{"compound": "[NiCl(H2O)5]⁺ cation in water", "system": "octahedral, S = 1", "method": "B3LYP-D4/C-PCM with no outer waters", "Ni–Cl bond distance [Å]": 2.362, "r_min(Ni–O_water) [Å]": 2.101, "max. nickel–water bond length r(Ni–Ow) [Å]": 2.109}